First-principles data

Calculations on Cu2HgSc2S5 (Cm) with r2SCAN yield a heat of formation of -1.11 eV atom⁻¹.
With r2SCAN, we obtain for Ga2AsBi (I-42d) a heat of formation of -0.21 eV atom⁻¹.